CaNH [R3m, No. 160], gap: HSE06, wavelength: 589, thickness: 500 by r2SCAN with independent particles and HSE06's gap, at 589 nm → refractive index at 589 nm (for photon energies below the direct gap) 2.09, optical birefringence at λ = 589 nm (provided ħω is below the direct bandgap) 0.087
Ca(N3)2 [Ccce], gap: own, wavelength: 589, thickness: 500 by r2SCAN with independent particles and r2SCAN's gap, at 589 nm → refractive index at 589 nm (for photon energies below the direct gap) 2.07, optical birefringence at λ = 589 nm (provided ħω is below the direct bandgap) 1.145